the relaxation of a second structure type (r2SCAN) predicts that tetragonal Br2Sr (space group P42/mnm) has a calculated change of the functional's gap to the fluorite form of -0.27 eV and a change of volume to the fluorite form of -13.9 %.